Q: What does hybrid DFT (HSE06) give for the vacancy-B pair (VC–BC) in 4H-carborundum (in its lowest form at each charge) (remark: not checked against measurements)?
A: The hydrostatic strain-induced shift in formation energy for charge state q = +1 at ΔV/V = -1.5%, with EF at the valence band maximum is 85 meV, the hydrostatic strain-induced shift in formation energy for charge state q = +1 at ΔV/V = +1.5%, with EF at the valence band maximum is -95 meV, the E_form(ε_biax = -2%) − E_form(ε_biax = 0), (001) plane, q = +1, EF = EV is 174 meV, the E_form(ε_biax = +2%) − E_form(ε_biax = 0), (001) plane, q = +1, EF = EV is -139 meV, the formation enthalpy change of the defect in charge state +1 with uniaxial loading along [100] to -1% strain, preferred orientation, Fermi energy at the valence-band edge is 68 meV and the formation enthalpy change of the defect in charge state +1 with uniaxial loading along [100] to +1% strain, preferred orientation, Fermi energy at the valence-band edge is -24 meV.